Relaxed structures from a DFT study of interstitial H at the coincidence interface of C54 TiSi2(001) with N-terminated TiN(111)

They can include metastable forms and reference structures, such as a clean host or a free molecule. Learned potentials proposed many of the starting structures, and made any amorphous part.

A slab (HN76Si80Ti97), relaxed in r2SCAN with the first 59 atoms held:
254
Lattice="11.873 4.1324 0 2.3153 12.3972 0 0 0 33.91" pbc="T T F"
Ti 6.746 12.921 12.448
Ti 1.578 0.713 12.522
Ti 6.043 2.951 12.542
Ti 7.681 5.336 12.515
Ti 4.798 5.538 12.549
Ti 12.162 7.48 12.549
Ti 9.275 7.725 12.517
Ti 6.421 7.929 12.505
Ti 3.5 8.15 12.505
Ti 7.993 10.312 12.549
Ti 5.175 10.5 12.481
Ti 3.167 3.127 12.57
Ti 10.599 5.1 12.567
Ti 1.856 5.755 12.616
Ti 10.864 10.109 12.579
Ti 2.295 10.737 12.608
Ti 12.488 12.507 12.615
Ti 9.603 12.75 12.583
Ti 11.27 15.127 12.567
N 4.554 2.164 13.589
N 1.678 2.338 13.645
N 10.671 6.753 13.614
N 7.794 7.007 13.595
N 2.052 7.411 13.627
N 6.182 4.607 13.705
N 6.521 9.55 13.667
N 10.901 11.841 13.749
N 5.36 12.186 13.702
N 9.073 4.479 13.825
N 9.327 9.389 13.814
N 3.772 9.729 13.78
N 8.017 12.063 13.768
N 2.46 12.357 13.805
N 9.78 14.42 13.758
N 12.162 9.112 13.855
N 12.675 14.261 13.866
N 3.288 4.793 14.218
N 4.884 7.175 14.187
Si 6.691 12.444 15.05
Si 4.202 8.616 15.145
Ti 4.228 11.303 15.128
Ti 9.151 11.1 15.164
Ti 4.386 2.995 15.349
Si 9.044 5.598 15.298
Si 4.327 5.831 15.348
Ti 6.818 7.095 15.321
Ti 11.35 15.359 15.311
Si 1.913 1.937 15.376
Si 6.701 4.378 15.406
Ti 11.506 7.205 15.37
Si 9.211 8.439 15.38
Si 6.61 9.917 15.395
Si 11.436 12.152 15.444
Si 13.279 13.705 15.445
Si 9.079 14.273 15.39
Si 11.72 4.642 15.452
Ti 1.909 7.104 15.523
Si 11.635 9.757 15.483
Si 2.072 4.324 15.581
H 12.288 9.19 5.472
N 0.06 0.037 6.521
N 4.562 2.203 6.515
N 1.681 2.44 6.53
N 9.057 4.372 6.522
N 6.172 4.59 6.522
N 3.277 4.8 6.54
N 10.665 6.787 6.532
N 7.785 6.98 6.516
N 4.89 7.192 6.519
N 12.285 9.169 6.489
N 9.419 9.363 6.529
N 6.521 9.589 6.503
N 3.631 9.81 6.516
N 8.155 11.982 6.512
N 5.258 12.208 6.5
N 12.635 14.162 6.538
N 9.765 14.378 6.526
N 2.002 7.417 6.552
N 11.043 11.765 6.55
Ti 3.064 1.467 7.341
Ti 6.278 6.26 7.348
Ti 7.889 8.646 7.344
Ti 5.013 8.867 7.338
Ti 6.638 11.259 7.324
Ti 3.757 11.48 7.337
Ti 8.256 13.654 7.344
Ti 7.55 3.65 7.356
Ti 4.679 3.862 7.361
Ti 1.83 4.057 7.41
Ti 12.048 5.823 7.361
Ti 9.155 6.032 7.354
Ti 3.398 6.478 7.373
Ti 10.74 8.409 7.402
Ti 2.141 9.098 7.379
Ti 12.4 10.879 7.435
Ti 9.518 11.042 7.359
Ti 11.133 13.447 7.378
Ti 12.75 15.831 7.362
N 1.557 0.753 8.868
N 6.062 2.926 8.868
N 3.169 3.154 8.872
N 10.562 5.1 8.88
N 7.688 5.313 8.873
N 4.785 5.534 8.888
N 1.898 5.749 8.899
N 12.167 7.509 8.879
N 9.291 7.713 8.874
N 6.402 7.918 8.86
N 3.518 8.135 8.88
N 10.905 10.102 8.905
N 8.031 10.321 8.863
N 5.136 10.54 8.852
N 2.256 10.746 8.882
N 12.513 12.49 8.903
N 9.645 12.711 8.886
N 6.756 12.939 8.859
N 11.265 15.1 8.893
Ti 4.556 2.236 10.026
Ti 9.068 4.369 10.04
Ti 7.783 6.969 10.03
Ti 4.899 7.193 10.025
Ti 9.403 9.382 10.048
Ti 6.517 9.591 10.02
Ti 3.639 9.8 10.04
Ti 8.143 11.99 10.011
Ti 5.247 12.199 9.991
Ti 9.761 14.391 10.042
Ti 1.668 2.422 10.058
Ti 6.176 4.596 10.071
Ti 3.296 4.82 10.084
Ti 10.678 6.759 10.052
Ti 2.026 7.401 10.107
Ti 12.288 9.164 10.07
Ti 11.02 11.773 10.106
Ti 2.378 12.406 10.06
Ti 12.649 14.148 10.074
N 6.643 11.252 11.228
N 3.059 1.486 11.26
N 7.57 3.651 11.298
N 4.667 3.882 11.31
N 1.793 4.09 11.323
N 12.066 5.811 11.293
N 9.186 6.04 11.296
N 6.273 6.253 11.291
N 3.399 6.467 11.329
N 10.785 8.451 11.302
N 7.891 8.651 11.269
N 5.027 8.847 11.256
N 2.135 9.081 11.329
N 9.497 11.06 11.324
N 3.771 11.459 11.294
N 11.129 13.452 11.333
N 8.258 13.671 11.263
N 12.772 15.819 11.327
N 12.389 10.829 11.357
Ti 3.097 9.143 17.374
Ti 7.9 9.152 17.428
Si 3.058 11.848 17.445
Si 7.864 11.905 17.403
Ti 5.545 13.338 17.39
Ti 10.285 5.034 17.46
Ti 5.527 5.076 17.514
Si 3.235 6.416 17.536
Si 5.499 7.81 17.504
Si 10.285 10.533 17.512
Si 5.513 10.643 17.458
Ti 10.244 13.298 17.457
Si 12.647 14.771 17.521
Si 5.585 2.343 17.596
Si 0.862 2.352 17.589
Si 3.189 3.649 17.584
Si 7.85 3.644 17.567
Si 7.985 6.449 17.563
Si 10.255 7.731 17.559
Ti 12.715 9.176 17.662
Si 12.586 11.851 17.696
Si 7.965 10.561 19.541
Ti 0.793 0.863 19.603
Si 3.187 7.775 19.622
Si 7.88 7.784 19.637
Ti 5.539 9.217 19.632
Ti 10.323 9.165 19.632
Si 3.194 10.55 19.582
Si 5.465 11.928 19.56
Si 10.265 11.897 19.645
Ti 7.85 13.281 19.65
Si 3.21 2.284 19.718
Si 0.829 3.573 19.729
Si 5.448 3.635 19.728
Si 10.184 3.673 19.655
Ti 3.186 5.047 19.662
Ti 7.881 5.057 19.726
Si 10.333 6.42 19.651
Si 5.539 6.512 19.693
Ti 12.621 13.356 19.672
Si 10.228 14.717 19.696
Si 12.759 10.597 19.778
Si 2.143 8.649 21.627
Si 11.391 5.482 21.707
Si 11.558 8.603 21.697
Si 9.122 9.829 21.742
Ti 6.795 11.222 21.653
Si 4.278 12.536 21.676
Ti 13.773 15.336 21.741
Si 2.017 5.437 21.841
Si 6.638 5.843 21.84
Ti 9.11 7.096 21.792
Si 6.809 8.581 21.789
Si 4.355 9.985 21.812
Si 9.095 12.6 21.771
Si 6.516 13.74 21.819
Ti 6.66 3.017 21.923
Si 9.089 4.397 21.88
Si 4.355 4.588 21.904
Ti 11.498 11.249 21.886
Si 11.388 14.007 21.851
Ti 1.941 2.843 21.996
Ti 4.329 7.231 21.994
Si 11.292 7.05 23.478
Si 1.827 7.169 23.453
Si 4.272 2.855 23.565
Si 6.794 4.721 23.9
Si 9.181 8.555 23.882
Si 11.744 9.713 23.942
Si 1.976 9.761 23.851
Si 7.122 9.98 23.89
Ti 9.418 11.178 23.904
Ti 5.245 12.076 23.932
Si 9.199 13.745 23.86
Si 9.034 5.722 24.032
Ti 6.8 7.332 24.027
Ti 11.312 15.391 24.041
Si 4.881 9.213 24.062
Si 11.571 12.785 24.079
Si 13.839 16.309 24.082
Ti 2.845 4.916 24.253
Si 1.556 2.697 24.663
Ti 3.229 7.843 25.394
Si 7.49 12.853 25.436
Ti 5.934 3.072 25.485
Si 5.064 5.684 25.453
Si 3.57 10.44 25.633
Si 1.102 0.51 25.817
Ti 11.044 8.153 25.787
Ti 10.345 4.888 26.134
Si 8.292 8.258 26.093
Ti 10.13 13.073 26.133
Ti 12.856 14.377 26.111
Ti 7.608 5.577 26.158
Si 10.783 10.551 26.344
Si 8.421 10.784 26.361
Si 12.645 11.969 26.432
Si 8.353 3.183 26.647
Si 9.562 6.86 27.412

A slab (HN76Si80Ti97), relaxed in r2SCAN with the first 59 atoms held:
254
Lattice="11.873 4.1324 0 2.3153 12.3972 0 0 0 33.91" pbc="T T F"
Ti 6.746 12.921 12.448
Ti 1.578 0.713 12.522
Ti 6.043 2.951 12.542
Ti 7.681 5.336 12.515
Ti 4.798 5.538 12.549
Ti 12.162 7.48 12.549
Ti 9.275 7.725 12.517
Ti 6.421 7.929 12.505
Ti 3.5 8.15 12.505
Ti 7.993 10.312 12.549
Ti 5.175 10.5 12.481
Ti 3.167 3.127 12.57
Ti 10.599 5.1 12.567
Ti 1.856 5.755 12.616
Ti 10.864 10.109 12.579
Ti 2.295 10.737 12.608
Ti 12.488 12.507 12.615
Ti 9.603 12.75 12.583
Ti 11.27 15.127 12.567
N 4.554 2.164 13.589
N 1.678 2.338 13.645
N 10.671 6.753 13.614
N 7.794 7.007 13.595
N 2.052 7.411 13.627
N 6.182 4.607 13.705
N 6.521 9.55 13.667
N 10.901 11.841 13.749
N 5.36 12.186 13.702
N 9.073 4.479 13.825
N 9.327 9.389 13.814
N 3.772 9.729 13.78
N 8.017 12.063 13.768
N 2.46 12.357 13.805
N 9.78 14.42 13.758
N 12.162 9.112 13.855
N 12.675 14.261 13.866
N 3.288 4.793 14.218
N 4.884 7.175 14.187
Si 6.691 12.444 15.05
Si 4.202 8.616 15.145
Ti 4.228 11.303 15.128
Ti 9.151 11.1 15.164
Ti 4.386 2.995 15.349
Si 9.044 5.598 15.298
Si 4.327 5.831 15.348
Ti 6.818 7.095 15.321
Ti 11.35 15.359 15.311
Si 1.913 1.937 15.376
Si 6.701 4.378 15.406
Ti 11.506 7.205 15.37
Si 9.211 8.439 15.38
Si 6.61 9.917 15.395
Si 11.436 12.152 15.444
Si 13.279 13.705 15.445
Si 9.079 14.273 15.39
Si 11.72 4.642 15.452
Ti 1.909 7.104 15.523
Si 11.635 9.757 15.483
Si 2.072 4.324 15.581
N 0.057 0.026 6.519
N 4.558 2.206 6.512
N 1.672 2.425 6.52
N 9.057 4.37 6.523
N 6.173 4.59 6.523
N 3.288 4.813 6.53
N 10.67 6.77 6.522
N 7.788 6.981 6.512
N 4.9 7.196 6.518
N 2.019 7.417 6.543
N 12.283 9.168 6.538
N 9.408 9.379 6.518
N 6.522 9.592 6.503
N 3.632 9.807 6.517
N 11.026 11.769 6.539
N 8.145 11.99 6.509
N 5.254 12.208 6.5
N 12.634 14.158 6.536
N 9.763 14.379 6.526
Ti 3.053 1.476 7.331
Ti 12.047 5.822 7.35
Ti 9.166 6.039 7.343
Ti 6.284 6.261 7.342
Ti 7.902 8.651 7.332
Ti 5.017 8.867 7.333
Ti 9.516 11.044 7.348
Ti 6.636 11.263 7.318
Ti 3.754 11.476 7.332
Ti 8.251 13.658 7.337
Ti 7.55 3.651 7.351
Ti 4.666 3.869 7.351
Ti 1.787 4.086 7.361
Ti 3.4 6.478 7.363
Ti 10.783 8.431 7.354
Ti 2.137 9.083 7.37
Ti 12.395 10.827 7.383
Ti 11.133 13.433 7.368
Ti 12.748 15.825 7.355
N 1.559 0.751 8.874
N 6.064 2.924 8.876
N 3.172 3.153 8.881
N 10.56 5.099 8.886
N 7.686 5.311 8.88
N 4.786 5.532 8.894
N 1.904 5.752 8.906
N 12.167 7.501 8.886
N 9.288 7.712 8.881
N 6.401 7.917 8.867
N 3.519 8.138 8.885
N 10.9 10.107 8.91
N 8.028 10.32 8.868
N 5.136 10.54 8.857
N 2.256 10.748 8.89
N 12.513 12.495 8.912
N 9.646 12.714 8.892
N 6.759 12.938 8.865
N 11.266 15.103 8.901
Ti 4.561 2.233 10.02
Ti 1.671 2.424 10.043
Ti 9.066 4.372 10.035
Ti 10.676 6.762 10.037
Ti 7.778 6.968 10.024
Ti 4.897 7.191 10.023
Ti 9.405 9.376 10.03
Ti 6.517 9.589 10.017
Ti 3.638 9.8 10.036
Ti 8.145 11.988 10.008
Ti 5.249 12.2 9.986
Ti 9.764 14.391 10.037
Ti 6.174 4.596 10.07
Ti 3.294 4.816 10.069
Ti 2.022 7.402 10.095
Ti 12.289 9.165 10.065
Ti 11.026 11.773 10.091
Ti 2.378 12.409 10.06
Ti 12.65 14.152 10.068
N 6.644 11.252 11.228
N 3.058 1.486 11.259
N 7.57 3.651 11.299
N 4.665 3.881 11.309
N 1.793 4.09 11.321
N 12.067 5.813 11.29
N 9.186 6.041 11.294
N 6.272 6.252 11.291
N 3.397 6.466 11.327
N 10.784 8.451 11.298
N 7.893 8.651 11.267
N 5.026 8.847 11.256
N 2.135 9.081 11.327
N 9.499 11.059 11.322
N 3.772 11.46 11.295
N 11.129 13.45 11.332
N 8.259 13.67 11.264
N 12.772 15.82 11.328
N 12.388 10.828 11.353
Ti 3.097 9.144 17.376
Ti 7.899 9.151 17.429
Si 3.058 11.847 17.446
Si 7.863 11.902 17.401
Ti 5.545 13.337 17.388
Ti 10.286 5.034 17.465
Ti 5.528 5.078 17.513
Si 3.237 6.42 17.537
Si 5.498 7.814 17.505
Si 10.286 10.53 17.513
Si 5.514 10.642 17.459
Ti 10.244 13.299 17.454
Si 12.648 14.77 17.522
Si 5.586 2.344 17.592
Si 0.861 2.352 17.588
Si 7.852 3.646 17.567
Si 3.19 3.651 17.581
Si 7.986 6.45 17.567
Si 10.255 7.729 17.564
Ti 12.717 9.176 17.66
Si 12.585 11.852 17.695
Si 7.964 10.562 19.54
Ti 0.794 0.865 19.603
Si 3.187 7.778 19.623
Si 7.88 7.786 19.643
Ti 5.539 9.219 19.634
Ti 10.325 9.166 19.638
Si 3.188 10.555 19.591
Si 5.46 11.926 19.561
Si 10.267 11.896 19.643
Ti 7.849 13.28 19.641
Si 3.212 2.285 19.707
Si 0.828 3.573 19.725
Si 5.45 3.636 19.721
Si 10.197 3.669 19.667
Ti 3.189 5.047 19.66
Ti 7.886 5.058 19.729
Si 10.34 6.417 19.664
Si 5.54 6.516 19.69
Ti 12.618 13.356 19.673
Si 10.231 14.718 19.688
Si 12.764 10.597 19.773
Si 2.119 8.628 21.628
Si 11.4 5.468 21.724
Si 11.573 8.612 21.702
Si 9.115 9.835 21.747
Ti 6.793 11.221 21.656
Si 4.268 12.534 21.683
Si 2.026 5.424 21.839
Si 6.639 5.857 21.838
Ti 9.117 7.106 21.801
Si 6.809 8.588 21.799
Si 4.348 9.985 21.808
Si 9.087 12.606 21.759
Si 6.512 13.733 21.802
Ti 13.772 15.318 21.772
Ti 6.665 3.027 21.905
Si 9.096 4.403 21.886
Si 4.372 4.587 21.902
Ti 11.502 11.251 21.878
Si 11.386 14.014 21.857
Ti 1.949 2.841 21.982
Ti 4.331 7.231 21.99
Si 1.865 7.138 23.454
Si 11.326 7.072 23.482
Si 4.289 2.833 23.557
Si 9.152 13.768 23.842
Si 6.809 4.736 23.892
Si 9.174 8.564 23.895
Si 2.012 9.645 23.872
Si 7.127 9.996 23.92
Ti 9.416 11.195 23.9
Ti 5.242 12.087 23.945
Si 9.055 5.729 24.044
Ti 6.791 7.339 24.038
Si 11.737 9.771 23.96
Si 11.492 12.823 24.032
Ti 11.257 15.428 24.045
Si 4.879 9.269 24.073
Ti 2.919 4.914 24.24
Si 13.873 16.182 24.157
Si 1.629 2.705 24.634
Ti 3.349 7.831 25.357
Si 7.448 12.842 25.436
Ti 5.93 3.099 25.49
Si 5.104 5.681 25.484
Si 3.518 10.503 25.684
Si 1.136 0.6 25.806
Ti 11.049 8.197 25.781
Si 8.284 8.21 26.094
Ti 10.043 13.064 26.098
Ti 12.801 14.099 26.127
Ti 10.382 4.827 26.156
Ti 7.639 5.536 26.166
H 1.548 8.137 26.302
Si 10.774 10.608 26.309
Si 8.4 10.729 26.324
Si 8.399 3.149 26.642
Si 9.601 6.829 27.385
Si 12.22 12.045 27.463

A slab (HN76Si80Ti97), relaxed in r2SCAN with the first 59 atoms held:
254
Lattice="11.873 4.1324 0 2.3153 12.3972 0 0 0 33.91" pbc="T T F"
Ti 6.746 12.921 12.448
Ti 1.578 0.713 12.522
Ti 6.043 2.951 12.542
Ti 7.681 5.336 12.515
Ti 4.798 5.538 12.549
Ti 12.162 7.48 12.549
Ti 9.275 7.725 12.517
Ti 6.421 7.929 12.505
Ti 3.5 8.15 12.505
Ti 7.993 10.312 12.549
Ti 5.175 10.5 12.481
Ti 3.167 3.127 12.57
Ti 10.599 5.1 12.567
Ti 1.856 5.755 12.616
Ti 10.864 10.109 12.579
Ti 2.295 10.737 12.608
Ti 12.488 12.507 12.615
Ti 9.603 12.75 12.583
Ti 11.27 15.127 12.567
N 4.554 2.164 13.589
N 1.678 2.338 13.645
N 10.671 6.753 13.614
N 7.794 7.007 13.595
N 2.052 7.411 13.627
N 6.182 4.607 13.705
N 6.521 9.55 13.667
N 10.901 11.841 13.749
N 5.36 12.186 13.702
N 9.073 4.479 13.825
N 9.327 9.389 13.814
N 3.772 9.729 13.78
N 8.017 12.063 13.768
N 2.46 12.357 13.805
N 9.78 14.42 13.758
N 12.162 9.112 13.855
N 12.675 14.261 13.866
N 3.288 4.793 14.218
N 4.884 7.175 14.187
Si 6.691 12.444 15.05
Si 4.202 8.616 15.145
Ti 4.228 11.303 15.128
Ti 9.151 11.1 15.164
Ti 4.386 2.995 15.349
Si 9.044 5.598 15.298
Si 4.327 5.831 15.348
Ti 6.818 7.095 15.321
Ti 11.35 15.359 15.311
Si 1.913 1.937 15.376
Si 6.701 4.378 15.406
Ti 11.506 7.205 15.37
Si 9.211 8.439 15.38
Si 6.61 9.917 15.395
Si 11.436 12.152 15.444
Si 13.279 13.705 15.445
Si 9.079 14.273 15.39
Si 11.72 4.642 15.452
Ti 1.909 7.104 15.523
Si 11.635 9.757 15.483
Si 2.072 4.324 15.581
N 0.057 0.026 6.519
N 4.558 2.206 6.512
N 1.672 2.425 6.52
N 9.057 4.37 6.523
N 6.173 4.591 6.523
N 3.288 4.813 6.53
N 10.67 6.77 6.522
N 7.788 6.981 6.512
N 4.9 7.196 6.518
N 2.019 7.417 6.543
N 12.283 9.168 6.538
N 9.408 9.379 6.518
N 6.522 9.592 6.503
N 3.632 9.807 6.517
N 11.026 11.769 6.539
N 8.145 11.99 6.509
N 5.254 12.208 6.5
N 12.634 14.158 6.536
N 9.763 14.379 6.526
Ti 3.053 1.477 7.331
Ti 12.047 5.822 7.35
Ti 9.166 6.039 7.343
Ti 6.284 6.261 7.342
Ti 7.902 8.651 7.332
Ti 5.017 8.867 7.333
Ti 9.516 11.044 7.348
Ti 6.636 11.263 7.318
Ti 3.754 11.476 7.332
Ti 8.251 13.658 7.337
Ti 7.55 3.651 7.351
Ti 4.666 3.869 7.351
Ti 1.787 4.086 7.361
Ti 3.4 6.478 7.363
Ti 10.783 8.431 7.354
Ti 2.137 9.083 7.37
Ti 12.395 10.827 7.383
Ti 11.133 13.433 7.368
Ti 12.748 15.825 7.356
N 1.559 0.751 8.874
N 6.064 2.924 8.876
N 3.172 3.153 8.881
N 10.56 5.099 8.886
N 7.686 5.311 8.88
N 4.786 5.532 8.894
N 1.904 5.752 8.906
N 12.167 7.501 8.886
N 9.288 7.712 8.881
N 6.401 7.917 8.867
N 3.519 8.138 8.885
N 10.9 10.107 8.91
N 8.028 10.32 8.868
N 5.136 10.54 8.857
N 2.256 10.748 8.89
N 12.513 12.495 8.912
N 9.646 12.714 8.892
N 6.759 12.938 8.865
N 11.266 15.103 8.901
Ti 4.561 2.233 10.02
Ti 1.671 2.425 10.043
Ti 9.066 4.372 10.035
Ti 10.676 6.763 10.037
Ti 7.778 6.968 10.024
Ti 4.897 7.191 10.023
Ti 9.405 9.376 10.03
Ti 6.517 9.589 10.017
Ti 3.638 9.8 10.036
Ti 8.146 11.988 10.008
Ti 5.249 12.2 9.986
Ti 9.764 14.391 10.037
Ti 6.174 4.596 10.07
Ti 3.294 4.816 10.069
Ti 2.022 7.402 10.095
Ti 12.289 9.165 10.065
Ti 11.026 11.773 10.091
Ti 2.378 12.409 10.059
Ti 12.65 14.152 10.068
N 6.644 11.252 11.228
N 3.058 1.486 11.259
N 7.57 3.651 11.299
N 4.665 3.881 11.309
N 1.793 4.09 11.321
N 12.067 5.813 11.29
N 9.186 6.041 11.294
N 6.272 6.252 11.291
N 3.397 6.466 11.327
N 10.784 8.451 11.298
N 7.893 8.651 11.267
N 5.026 8.847 11.256
N 2.135 9.081 11.327
N 9.499 11.059 11.322
N 3.772 11.46 11.295
N 11.129 13.45 11.332
N 8.259 13.67 11.264
N 12.772 15.82 11.328
N 12.388 10.829 11.353
Ti 3.098 9.144 17.376
Ti 7.901 9.152 17.429
Si 3.059 11.846 17.446
Si 7.865 11.903 17.402
Ti 5.546 13.337 17.386
Ti 10.286 5.035 17.463
Ti 5.528 5.078 17.515
Si 3.239 6.421 17.537
Si 5.5 7.811 17.508
Si 10.285 10.535 17.51
Si 5.513 10.64 17.459
Ti 10.244 13.3 17.457
Si 12.649 14.771 17.524
Si 5.587 2.345 17.594
Si 0.86 2.351 17.584
Si 7.853 3.646 17.569
Si 3.192 3.651 17.58
Si 7.986 6.449 17.567
Si 10.254 7.731 17.558
Ti 12.716 9.179 17.659
Si 12.587 11.856 17.696
Si 7.966 10.561 19.544
Ti 0.791 0.866 19.598
Si 3.184 7.778 19.627
Si 7.881 7.784 19.642
Ti 5.539 9.217 19.639
Ti 10.322 9.167 19.629
Si 3.193 10.553 19.59
Si 5.469 11.927 19.558
Si 10.268 11.897 19.643
Ti 7.854 13.281 19.646
Si 3.213 2.284 19.701
Si 0.826 3.574 19.716
Si 5.454 3.636 19.729
Si 10.188 3.671 19.662
Ti 3.188 5.047 19.658
Ti 7.884 5.056 19.733
Si 10.331 6.423 19.654
Si 5.542 6.511 19.698
Ti 12.624 13.357 19.677
Si 10.231 14.718 19.699
Si 12.761 10.602 19.775
Si 2.151 8.66 21.637
Si 11.389 5.486 21.707
Si 11.571 8.621 21.684
Si 9.122 9.828 21.737
Ti 6.796 11.223 21.659
Si 4.28 12.543 21.664
Si 2.024 5.453 21.835
Ti 9.112 7.09 21.803
Si 6.808 8.577 21.799
Si 4.358 9.983 21.822
Si 9.096 12.6 21.768
Si 6.513 13.74 21.797
Ti 13.776 15.344 21.76
Ti 6.662 3.014 21.927
Si 9.094 4.398 21.894
Si 4.36 4.593 21.896
Si 6.641 5.838 21.852
Ti 11.501 11.251 21.886
Si 11.393 14.008 21.856
Ti 1.947 2.858 21.958
Ti 4.331 7.23 21.996
Si 11.325 7.08 23.449
Si 4.237 2.85 23.541
Si 1.819 7.176 23.46
Si 6.801 4.711 23.912
Si 9.186 8.549 23.887
Si 11.735 9.709 23.944
Si 1.966 9.764 23.879
Si 7.119 9.982 23.897
Ti 9.416 11.173 23.893
Ti 5.205 12.102 23.93
Si 9.192 13.739 23.859
Ti 6.811 7.324 24.038
Ti 11.325 15.387 24.05
Si 9.056 5.701 24.071
Si 4.874 9.229 24.082
Si 11.563 12.781 24.081
Si 13.861 16.302 24.122
Ti 2.874 4.94 24.238
Si 1.623 2.721 24.602
Ti 3.2 7.872 25.409
Si 7.474 12.82 25.42
Ti 5.874 3.051 25.46
Si 5.067 5.681 25.466
Si 3.561 10.486 25.646
Si 1.122 0.64 25.794
Ti 11.1 8.098 25.786
Si 8.328 8.218 26.092
Ti 10.103 13.024 26.127
Ti 10.352 4.771 26.243
Ti 7.599 5.556 26.177
Ti 12.83 14.391 26.161
Si 10.78 10.504 26.327
Si 8.421 10.763 26.357
Si 12.622 11.951 26.424
Si 8.218 3.124 26.61
H 13.178 15.778 27.318
Si 9.601 6.82 27.413
